{"formula": "Li4MnFeO6", "sg": "C2", "xc": "r2SCAN", "antiferromagnetic-to-paramagnetic transition temperature [K]": 121, "MFA critical temperature Tc [K]": 240, "θCW [K]": -78, "bandwidth of spin-wave excitations [meV]": 50, "spin-wave velocity along the fastest direction [km/s]": 9.4}
{"formula": "tetragonal SnTi2Hf", "sg": "P4/mmm", "xc": "r2SCAN", "antiferromagnetic-to-paramagnetic transition temperature [K]": 227, "MFA critical temperature Tc [K]": 298, "slowest spin-wave velocity vsw [km/s]": 24}
{"formula": "tetragonal Zn4TiSc3", "sg": "P4/mmm", "xc": "r2SCAN", "antiferromagnetic-to-paramagnetic transition temperature [K]": 83, "θCW [K]": -89}
{"formula": "monoclinic IrCu2Li2O6", "sg": "C2/m", "xc": "r2SCAN", "antiferromagnetic-to-paramagnetic transition temperature [K]": 244, "θCW [K]": -43}